Formula	Space group	Case	Functional	Remark	Result
NH₃/H(1 ML, fcc)/Ru(0001)	-	0.99 intact molecules per nm²	RPBE	not checked against measurements	binding energy to the surface (negative if bound) -0.02 eV
gas-phase dissociative ionization e⁻ + BMeCl → BMe + Cl⁺ + 2 e⁻	-	-	ωB97M-V//ωB97X-D3(BJ)	not checked against measurements	E_th (thermochemical, 0 K) 16.97 eV
m-HfO₂	-	carbon–calcium defect pair (C_O–Ca_Hf), charge -1, at a 3-fold site of O, C1 symmetry, atom: the defect's C, with 1 O and 2 Hf as neighbours	r2SCAN meta-GGA	-	largest principal self-force constant with all other atoms frozen 28.5 eV/Å²; intermediate principal value of the onsite force-constant tensor Φ_ii (all other atoms clamped) 13.2 eV/Å²; on-site IFC (softest axis, other atoms fixed) 6.29 eV/Å²
decomposition of adsorbed Mo(NH₂)(CO)₂ to adsorbed Mo(NH₂)(CO) and CO over the Mo/N-terminated (001) surface of β-Mo₂N	-	-	harmonic transition-state theory on rev-vdW-DF2	this method missed its lab check on barriers	300 °C reverse rate constant per site at unit coverages, log10(k/s⁻¹) 7.7
amorphous SiO₂ with 4.1×10¹⁴ OH/cm²	-	MoO2Cl2 adsorbed on a full inhibitor layer of butylphosphonic acid (bound by BuPO3H2 + OH* → PC4H10O3* + H2O; 3.4 per nm²), cell footprint 1.45 nm²	transition-state theory on HSE06-D3(BJ)//r2SCAN+rVV10	not checked against measurements; one patch of a glass that a learned potential made; the slab has a lower form; with estimated vibrations	Arrhenius E_des for intact molecular desorption at 400 °C 0.76 eV; log10 k_des (k_des in s⁻¹) for desorption of the intact molecule at 250 °C 9.9; log10 k_des (k_des in s⁻¹) for desorption of the intact molecule at 400 °C 11.6; log10 k_des (k_des in s⁻¹) for desorption of the intact molecule at 550 °C 12.6
Cl-terminated Si(100)-(2×1), one Cl per dimer atom	-	etch step (*Ge)2SiCl2 + Cl(g) → (*Ge)SiCl3 + *Ge• (Cl• breaking the Si-Ge back bond, from the Si side; once the site has reacted with 1 Cl2; Ge in place of two of the site's Si neighbours), simulation cell with a 1.18 nm² cross-section parallel to the surface	r2SCAN+rVV10	includes the strain of a crowded layer; the saddle may be that of another motion; without the halogen atom's spin-orbit coupling	zero-point energy correction to the transition-state energy, relative to the separated reactants 0.01 eV
amorphous In-Ga-Zn oxide (In:Ga:Zn = 10:1:1)	-	O atom (bonded to 3 In at 2.05 to 2.12 Å), defect-free, quenched sample 1	r2SCAN with semicore states	such values missed their lab check; a learned potential made the glass	NQCC C_Q for ¹⁷O 4.30 MHz
water attack on the SiN_x model cluster Si(OH)₃-NH₂ in the aqueous phase with rupture of the Si–N bond	-	2 additional explicit water molecules, pure water, associative mechanism	ωB97M-V/SMD//B3LYP-D4	this method missed its lab check; ωB97M-V's Si-N barriers are far below those from measured etch rates	Gibbs energy of activation at 25 °C taken as the largest increase from the reactants or any preceding minimum 60.3 kJ/mol; log10 of the Eyring rate constant per bond (s⁻¹) in pure water at 25 °C 2.2
GaN, layered hexagonal, buckling suppressed by constraint, Y dopant on 16.7% of cation sites	-	fully relaxed, single Ga₄₀Y₈N₄₈ SQS	r2SCAN+rVV10	-	mean Ga charge state from Bader partitioning, positive for electron loss 1.66 e; mean Y charge state from Bader partitioning, positive for electron loss 2.00 e; mean N charge state from Bader partitioning, positive for electron loss -1.72 e
H interstitial near the amorphous Al₂O₃/amorphous In₃GaZn₂O₈ interface	-	host a-Al₂O₃, depth from interface 1: 3.2 Å, bonded neighbors: 1 O at q = +1, 2 Al and 1 Zn at q = -1	HSE06 hybrid DFT	one site in one model	total spin magnetisation in charge state 0 1 Bohr magnetons; q_IAO(H), charge state 0 0.08 e; peak single-atom spin from Hirshfeld population analysis, on H, in the 0 charge state 0.54 Bohr magnetons
the reaction COOH* → CO* + OH* on Si-terminated C49-TiSi2(021) (axes a < c < b)	-	-	RPBE//rev-vdW-DF2	-	activation energy from the adsorbed reactant 0.83 eV
α-Al₂O₃	-	silver in an interstitial position	G0W0@r2SCAN + r2SCAN relaxation energies	a lower state may be missing; the guest may have taken a host atom's site; less sure for a partly filled d or f shell; the host's gap may be too narrow; not converged with the cell's size; not checked against measurements	transition level ε(2+/+) measured from the VBM 3.09 eV
Y-doped antipolar orthorhombic Pbca ZrO₂ with 6.25% Y on the cation sites and 1.56% charge-compensating O vacancies on the O sites	-	epitaxially strained to the (001) plane of the polar phase at 0% biaxial strain, in its own lowest-energy orientation, single Zr₃₀Y₂O₆₃ SQS	r2SCAN+rVV10	-	V/N_cation 33.89 Å^3; (σ_xx + σ_yy)/2 with z along the plane normal, tensile positive -1.0 GPa
CH₄(ads) → CH₃(ads) + H(ads) on Si-terminated CoSi₂(111)	-	-	r2SCAN+rVV10//rev-vdW-DF2	the same calculation in rev-vdW-DF2 missed its lab check; the barrier may be too low, as DFT didn't follow the whole path	activation energy from the adsorbed reactant 1.13 eV; apparent activation energy relative to the gas-phase reactant 1.01 eV
the gas-phase ion-pair formation e⁻ + CoCl(CO) → CoCl⁻ + CO⁺ + e⁻	-	-	r2SCAN-D4//ωB97X-D3(BJ)	not checked against measurements	E_th (thermochemical, 0 K) 14.60 eV
clean Co(0001)	-	reaction MoCl5 → MoCl4* + Cl* at a full inhibitor layer of bis(dimethylamino)dimethylsilane (bound by SiMe2(NMe2)2 → SiC6H17N2* + ½ H2; 0.7 per nm²), cell footprint 1.47 nm²	r2SCAN+rVV10	not checked against measurements; other bonds change too	transition-state energy referenced to the reactants at infinite separation -4.81 eV; activation energy E_a referenced to the adsorbed state 0.00 eV; reaction energy with the products still adsorbed, referenced to the separated reactants -5.76 eV
CH2C(C)OH adsorbed on Ir(211)	-	-	rev-vdW-DF2	-	d_min(C–Ir), adsorbate C to surface Ir 1.98 Å; d_min(H–Ir), adsorbate H to surface Ir 1.87 Å; length of the longest C-C bond within the adsorbed species 1.45 Å; longest intra-adsorbate C-H bond length 1.19 Å; intra-adsorbate C–O bond length 1.33 Å; intra-adsorbate O–H bond length 0.99 Å
Hf(NMe2)4 adsorbed on fluorinated rutile TiO2(110), with 5.2 terminal F and 5.2 bridging F per nm²	-	coverage 0.87 per nm², reacted: its Hf on 2 F, rearranged, and in the adsorbate 1 Hf-N and 1 C-H bonds opened and 1 N-H and 1 C-N bonds formed	RPBE-D3//r2SCAN+rVV10	not checked against measurements; electrons probably enter the slab's conduction band, so it's sensitive to the cell and method; depends on the slab's thickness; the surface is metastable, as it has a lower form; other products may be lower	reactive adsorption energy from the gas (negative if exothermic) -4.23 eV
gas-phase ion-pair formation e⁻ + Hf(MeCp)2Me(OMe) → Hf(MeCp)2(OMe)⁺ + CH3⁻ + e⁻	-	-	PBE0-D3(BJ)//ωB97X-D3(BJ)	not checked against measurements	E_th (thermochemical, 0 K) 8.04 eV
Ti-substituted Pca2₁ HfO₂, 6.25% of cation sites	-	(001) thin film under -2% epitaxial strain, equal biaxial, one Hf₃₀Ti₂O₆₄ SQS supercell, single-domain, Cartesian 1 along the longest lattice vector of the polar cell, 3 along +P with fluorite as the zero of polarization	DFT-LDA	not checked against measurements	effective piezoelectric coefficient d33,f of a clamped film along the film normal -1.96 pm/V
the gas-phase reaction OCHCHCO → CHCHO + CO	-	-	optB88-vdW//PBE0-D3(BJ)	not checked against measurements; a species has a lower, rearranged form	298 K enthalpy of reaction 340.4 kJ/mol
zinc-blende GeSi	F-43m	Be on Si's site, ordered model, charge -2, no free-carrier scattering, 1e20 defects/cm³	HSE06 (partly with r2SCAN force constants) + T-matrix and Boltzmann transport	the same calculation in r2SCAN missed its lab check on dopants that give free carriers; the change in the bonds probably reaches beyond the atoms calculated; the real, disordered material conducts heat much less well	relative lowering of the 300 K lattice thermal conductivity 24 %; thermal resistivity increment ΔW (300 K) 2.4 m K/kW
HfO₂ in the polar orthorhombic Pca2_1 structure with Y replacing 12.5% and Ti replacing 6.25% of the cations, charge-balanced by vacancies on 3.12% of the O sites	-	at zero stress, single quasirandom Hf₂₆Y₄Ti₂O₆₂ supercell without domain walls, tensor axes: 1 long axis, 3 along P (P = 0 in fluorite)	HSE06 hybrid DFT	not checked against measurements; the polar phase is strongly distorted	piezoelectric tensor element e33 -0.58 C/m²; piezoelectric tensor element e31 -0.80 C/m²; piezoelectric tensor element e32 -0.57 C/m²; piezoelectric tensor element e15 -0.01 C/m²; piezoelectric tensor element e24 0.63 C/m²
amorphous Si₃N₄, surface groups: 4.3 NH₂/nm² + 4.3 NH/nm²	-	aniline adsorbed, cell footprint 1.16 nm²	optB88-vdW//r2SCAN+rVV10	not checked against measurements; one patch of a glass that a learned potential made; the reference surface relaxed to a lower form; the slab has a lower form	molecular adsorption energy (negative if bound) -0.97 eV
HCl adsorbed on Mo(110) precovered with 8.0 Cl per nm²	-	1.12 nm² cell	rev-vdW-DF2	this method missed its lab check on clean surfaces; an adsorbed state may be short-lived; it binds differently on the clean surface	ΔE_ads relative to the clean surface (positive = weaker adsorption) 0.17 eV
the gas-phase addition MoOCl3 + CH3OH → Mo(CH3O)(OH)Cl3	-	-	ωB97X-D3(BJ)	-	entropy of activation at 298 K and 1 bar (doublet pathway, from separated reactants) -176.3 J/(mol K); ZPE correction to the doublet barrier height measured from the isolated reactants -5.4 kJ/mol
periclase (MgO)	-	hafnium-on-magnesium substitution, N_defect = 1e20 cm^-3, charge state +2, free-carrier scattering omitted	r2SCAN + T-matrix and Boltzmann transport	this method missed its lab check on dopants that give free carriers; the defect's scattering is probably a little low	thermal conductivity (lattice part, 200 K) 48.0 W m-1 K-1; thermal conductivity (lattice part, 400 K) 28.2 W m-1 K-1; thermal conductivity (lattice part, 600 K) 19.3 W m-1 K-1
zinc-blende GaAs	F-43m	K on Ga's site	DD-RSH-CAM	spin-orbit coupling matters here, and is left out; a charge may not be stable	transition level ε(-/2-) measured from the VBM 0.80 eV; transition level ε(-/2-) measured down from the CBM 0.77 eV
substrate-free ZrO₂ film 7 cation layers thick, cut parallel to the (100) plane of the monoclinic P21/c crystal	-	clean surface	r2SCAN+rVV10	not checked against measurements	ECoN in cation layer 7 (numbered from the side with the higher vacuum level) 4.7
perovskite-type LaScO₃	-	(111) layer, +2% equibiaxial strain, P21/c monodomain, pc axes a ≤ b ≤ c, constant-strain conditions at 0 K	DFT (PBEsol)	not checked against measurements	out-of-plane ε_r between E = −1 and +1 MV/cm 33.3; induced polarization along the film normal at E = 1 MV/cm 2.86 μC/cm2; energy density ∫E dP on charging to 1 MV/cm along the surface normal 1.43 J/cm³
LuRh	Pm3̄m	structure optimized with r2SCAN	PBEsol + Boltzmann transport with a constant mean free path	not checked against measurements	three-axis average of the transverse orbital MR at a field-mean free path product of 100 T nm 3.7 %; three-axis average of the transverse orbital MR at a field-mean free path product of 1000 T nm 68 %; longitudinal Lorentz-force magnetoresistance Δρ/ρ_0 (three-axis mean, B × mean free path = 100 T nm) 0.34 %; longitudinal Lorentz-force magnetoresistance Δρ/ρ_0 (three-axis mean, B × mean free path = 1000 T nm) 3.9 %
a-InGaZnO₄ with OH coverage of 6.9 nm⁻²	-	surface Zn atom (bonded to 5 O; 1.3 Å below the adsorbate-free surface's top heavy atom) beside the adsorbed product of the step O-H* + O-GaMe2* → (O)2GaMe* + CH4 (earlier: GaMe3 binds at O-H and loses Me as CH4), θ = 0.86 nm⁻²	r2SCAN on r2SCAN+rVV10 geometries	one small patch, and a learned potential made the glass; the surface is metastable, as it has a lower form; the product may have lower forms	ground-state q_Bader(Zn) 1.32 e; final-state Bader charge of Zn, including the core-hole charge 1.92 e